DFT results

LiGdRhSb in F4̄3m by r2SCAN with spin–orbit coupling → m_orb(Gd) for M ∥ [1 1̄ 1] 0.002 μ_B, m_orb(Gd) for M ∥ [110] 0.001 μ_B